r²SCAN run on 3C-SiC (F-43m), +4.5% biaxial strain in the (111) plane finished: energy relative to the unstrained cell = 72.56 meV/atom, mean in-plane stress, positive in tension = 22.78 GPa
HSEsol run on Al2 In1 N3 (#44), +1% biaxial strain in the (010) plane, other dimensions held finished: calculated band gap = 2.80 eV
rVV10 run on Hf2 Pt1 Se7 Te1 Zr1 (#6) finished: formation energy = -0.95 eV per atom
optB86b-vdW run on Hf1 Ti1 Zr2 (#65) finished: volume = 21.1 Å³ per atom
r²SCAN+rVV10 run on Cu1 O4 Sn3 (#38) finished: density of states within about 0.2 eV of the Fermi level = 0.234 states/eV per atom
GGA-PBEsol run on Al1 As2 In5 P4 (#156), +2.4% biaxial strain in the (0001) plane, other dimensions held finished: energy relative to the unstrained cell = 13.66 meV/atom, mean in-plane stress, positive in tension = 3.407 GPa
GGA-PBEsol run on BAl2N3 (Cc), -1% biaxial strain in the (100) plane finished: energy relative to the unstrained cell = 3.256 meV/atom, mean in-plane stress, positive in tension = -6.048 GPa
r²SCAN run on fluorite-type SrCl2 (Fm-3m), -1.2% biaxial strain in the (111) plane finished: energy relative to the unstrained cell = 1.343 meV/atom, mean in-plane stress, positive in tension = -0.537 GPa